Simulation summary

formula & case & theory & remark & result \\
\hline
clean Ni(111) & ordered monolayer of the thiol C11H24S (R-SH → RS* + ½ H2, R = undecyl), 4.81 molecules per nm², 1 per cell & BEEF-vdW on rev-vdW-DF2 geometries & not checked against measurements & grafting energy per molecule from the vapour onto the ungrafted surface (favourable when negative) -1.85 eV; bare-substrate work function 5.28 eV \\
single Br atom inserted into amorphous TaN & mean over cells & r2SCAN on a learned potential's geometries & a learned potential made the glass; too high, as those sites weren't relaxed in DFT & median energy of its other sites above the most stable 4.79 eV \\